{"compound": "KNa2PO3S", "space_group": "Cm", "system": "-1.5% biaxial strain in the (001) plane", "method": "GGA-PBEsol", "remark": "without LO-TO splitting", "ω_max(Γ) [cm-1]": 1031}
{"compound": "ZrTiVS6", "space_group": "P3m1", "method": "rVV10", "mean atomic volume [Å³ per atom]": 20.2}
{"compound": "rhombohedral YInSTe", "space_group": "R3m, rhombohedral", "method": "GGA-PBEsol", "Debye temperature (elastic) [K]": 192.9}
{"compound": "hexagonal YC8", "space_group": "P6/mmm, hexagonal", "method": "vdW-DF3-opt2", "theoretical band gap [eV]": 0.00}
{"compound": "rhombohedral KSbF6", "space_group": "R-3, rhombohedral", "method": "GGA-PBEsol", "me* [m_0]": 0.85}
{"compound": "Hf2Si", "space_group": "I4/mcm", "method": "HSE06 hybrid DFT", "remark": "without LO-TO splitting", "ω_max(Γ) [cm-1]": 348}
{"compound": "tetragonal Y2SiMoO8", "space_group": "I-4, tetragonal", "method": "r2SCAN+D3(BJ)-ATM", "mean atomic volume [Å³ per atom]": 11.5}
{"compound": "orthorhombic TaIrSi2", "space_group": "Pmc2_1, orthorhombic", "method": "GGA-PBEsol", "average DOS within approximately ±0.2 eV of the Fermi level [states/eV per atom]": 0.320, "Voigt–Reuss–Hill shear modulus [GPa]": 63.74, "aggregate Young's modulus Y (VRH) [GPa]": 173.7, "Poisson's ratio νH in the Hill approximation": 0.363, "longitudinal wave speed cL in a polycrystal [km/s]": 4.886, "polycrystalline shear wave velocity [km/s]": 2.268}
{"compound": "trigonal W2CrSe4Te2", "space_group": "P3m1, trigonal", "method": "PBEsol+SOC", "remark": "not the ground state; doubtful", "theoretical minimum direct band gap [eV]": 0.604}
{"compound": "Sr2Ir2InSi", "space_group": "P4mm", "method": "HSE06 hybrid DFT", "mean atomic volume [Å³ per atom]": 24.4}
{"compound": "tetragonal YHfAs", "space_group": "P4/nmm, tetragonal", "method": "HSE06 hybrid DFT", "average DOS within approximately ±0.2 eV of the Fermi level [states/eV per atom]": 0.608, "Voigt–Reuss–Hill shear modulus [GPa]": 60.51, "aggregate Young's modulus Y (VRH) [GPa]": 151.6, "elastic constant C11 [GPa]": 156.4, "elastic constant C12 [GPa]": 91.84, "elastic constant C13 [GPa]": 56.28}
{"compound": "tetragonal BaZnGa3", "space_group": "I-4m2, tetragonal", "method": "optB86b-vdW", "average DOS within approximately ±0.2 eV of the Fermi level [states/eV per atom]": 0.355}
{"compound": "Pb2MgSSe2", "space_group": "Imm2", "method": "GGA-PBEsol", "remark": "doubtful", "direction-averaged optical dielectric constant": 13.70, "n∞ (orientational average)": 3.701}
{"compound": "Mg3HgO4", "space_group": "P-6m2", "method": "r2SCAN-L", "ΔHf [eV per atom]": -2.04}
{"compound": "zinc-blende InN", "system": "+1.6% biaxial strain in the (001) plane", "method": "vdW-DF2", "lowest zone-center optical phonon frequency (negative if imaginary) [cm-1]": 392.6}
{"compound": "orthorhombic TiCu", "space_group": "Pmmm, orthorhombic", "system": "on the lattice of TiIr", "method": "optB88-vdW", "average DOS within approximately ±0.4 eV of the Fermi level [states/eV per atom]": 1.215, "spin polarization ratio near the Fermi energy [%]": 10.68, "largest atomic spin magnetic moment [μ_B]": 0.679}
{"compound": "tetragonal RhAg4", "space_group": "I4/m, tetragonal", "system": "+1.2% uniaxial strain along [001]", "method": "HSE06 hybrid DFT", "average DOS within approximately ±0.2 eV of the Fermi level [states/eV per atom]": 0.301, "strain energy per atom [meV atom⁻¹]": 0.529, "stress along the uniaxial loading direction (positive for tension) [GPa]": 0.723}
{"compound": "orthorhombic BaYCuSe3", "space_group": "Cmcm, orthorhombic", "system": "-3% biaxial strain in the (001) plane", "method": "GGA-PBEsol", "lowest zone-center optical phonon frequency (negative if imaginary) [cm-1]": 48.35}
{"compound": "rhombohedral Mg3Zn2S3Se2", "space_group": "R3m, rhombohedral", "method": "r2SCAN meta-GGA", "theoretical band gap [eV]": 2.63}
{"compound": "Pb3Ge2S3Se2", "space_group": "R3m", "method": "DFT-LDA", "mean atomic volume [Å³ per atom]": 23.5}
{"compound": "tetragonal TaVWRu", "space_group": "P4mm, tetragonal", "method": "rev-vdW-DF2", "mean atomic volume [Å³ per atom]": 15.1}
{"compound": "monoclinic Ga2CrN3", "space_group": "C2/m, monoclinic", "method": "HSE06 hybrid DFT", "ΔHf [eV per atom]": -0.31}
{"compound": "triclinic ZnScInSSe3", "space_group": "P1, triclinic", "method": "r2SCAN meta-GGA", "mean atomic volume [Å³ per atom]": 27.0}
{"compound": "trigonal K3YNb2O8", "space_group": "P-3m1, trigonal", "method": "GGA-PBEsol", "theoretical minimum direct band gap [eV]": 4.408}
{"compound": "monoclinic Na2CaCd2Te4", "space_group": "C2/m, monoclinic", "method": "DD-PBE0", "theoretical minimum direct band gap [eV]": 2.077}
{"compound": "Ga5AlP2Sb4", "space_group": "P3m1", "method": "GGA-PBEsol", "ΔHf [eV per atom]": -0.15}
{"compound": "hexagonal V3AlC2", "space_group": "P6_3/mmc, hexagonal", "method": "r2SCAN meta-GGA", "mean atomic volume [Å³ per atom]": 10.9}
{"compound": "Au2GeTe3", "space_group": "Imm2", "method": "HSE06 hybrid DFT", "ΔHf [eV per atom]": -0.07}
{"compound": "Mn3Ge", "space_group": "Fm-3m", "method": "GGA-PBEsol", "remark": "doubtful", "mean atomic volume [Å³ per atom]": 11.4}
{"compound": "orthorhombic MgZn2SeTe2", "space_group": "Imm2, orthorhombic", "method": "GGA-PBEsol", "remark": "doubtful", "static relative permittivity": 10.1}
{"compound": "hexagonal MgLaSn", "space_group": "P6_3/mmc, hexagonal", "method": "r2SCAN meta-GGA", "mean atomic volume [Å³ per atom]": 27.9}
{"compound": "V2AlZn5", "space_group": "C222", "method": "GGA-PBEsol", "average distance from Zn to its 12 nearest neighbors [angstrom]": 2.718}